## Zr5Sb3As (P63/mcm)
r2SCAN+rVV10, harmonic results
RMS displacement of Sb along one axis at 298 K (r2SCAN+rVV10): 0.0711 Å

## Th₃Sb₂As₂ (I2₁3, #199)
r2SCAN+rVV10, harmonic results
RMS displacement of Sb along one axis at 298 K (r2SCAN+rVV10): 0.0765 Å

## Pd₄SbAs (Cmc2₁, #36)
r2SCAN+rVV10, harmonic results
RMS displacement of Sb along one axis at 298 K (r2SCAN+rVV10): 0.0872 Å

## Al₄Sb₃As (P-43m, #215)
r2SCAN+rVV10, harmonic results
RMS displacement of Sb along one axis at 298 K (r2SCAN+rVV10): 0.0938 Å